DFT results

We ran r2SCAN with HSE06's shift on silicon boron germanium zirconium oxide glass (Si0.53B0.23Ge0.15Zr0.09O1.885) (remark: a learned potential made the glass) and found that its calculated Tauc gap is 6.116 eV and its refractive index at 633 nm is 1.551.
When Se-As-Ge-Ga glass (18 at.% As, 14 at.% Ge and 6 at.% Ga, balance Se) is calculated with r2SCAN+rVV10 (remark: a learned potential made the glass), the harmonic heat capacity (500 K) is 0.318 J/(g K) and the harmonic heat capacity (600 K) is 0.320 J/(g K).
When IGO glass (Ga:In = 64:36) is calculated with r2SCAN+rVV10 (remark: a learned potential made the glass), the Cahill-Pohl minimum thermal conductivity at 300 K is 0.99 W/(m K), the Cahill-Pohl minimum thermal conductivity at high temperature is 1.1 W/(m K), the longitudinal speed of sound is 5.36 km/s and the transverse speed of sound is 2.73 km/s.
When Cr on Si's site in amorphous Na2Si2O5 (mean over sites) is calculated with HSE06 hybrid DFT (remark: this method failed its lab check; a learned potential made the glass; HSE06 spreads holes too much in silica), the transition level above valence band (+1/0) is 1.27 eV, the transition level below conduction band (+1/0) is 3.95 eV, the transition level above valence band (0/-1) is 3.39 eV, the transition level below conduction band (0/-1) is 1.83 eV, the transition level above valence band (-1/-2) is 4.99 eV and the transition level below conduction band (-1/-2) is 0.22 eV.
We ran r2SCAN+rVV10 on Te-Sb-Ge glass (18 at.% Sb and 17 at.% Ge, balance Te) (remark: a learned potential made the glass) and found that its mean Born charge (Ge) is 2.16 e, its mean Born charge (Sb) is 3.58 e and its mean Born charge (Te) is -1.56 e.
We ran r2SCAN+rVV10 on amorphous Al46Ba20Mg19Si15 oxynitride with 16% N (remark: a learned potential made the glass) and found that its density is 3.69 g/cm³.
We ran r2SCAN+rVV10 on aluminum phosphorus boron oxide glass (Al0.49P0.3B0.21O1.8) (remark: a learned potential made the glass; this method failed its lab check; its conductivities tend to be low) and found that its Allen-Feldman thermal conductivity (100 K) is 0.405 W/(m K), its Allen-Feldman thermal conductivity (150 K) is 0.563 W/(m K), its Allen-Feldman thermal conductivity (200 K) is 0.678 W/(m K), its Allen-Feldman thermal conductivity (250 K) is 0.762 W/(m K), its Allen-Feldman thermal conductivity (400 K) is 0.912 W/(m K) and its Allen-Feldman thermal conductivity (500 K) is 0.966 W/(m K).
When BC3 glass (ρ = 3.028 g/cm³) is calculated with r2SCAN+rVV10 (remark: a learned potential made the glass; the glass is under strong stress; this method failed its lab check; its conductivities tend to be low), the Allen-Feldman thermal conductivity (100 K) is 0.452 W/(m K), the Allen-Feldman thermal conductivity (150 K) is 0.891 W/(m K), the Allen-Feldman thermal conductivity (200 K) is 1.35 W/(m K), the Allen-Feldman thermal conductivity (250 K) is 1.77 W/(m K), the Allen-Feldman thermal conductivity (400 K) is 2.66 W/(m K) and the Allen-Feldman thermal conductivity (500 K) is 3.01 W/(m K).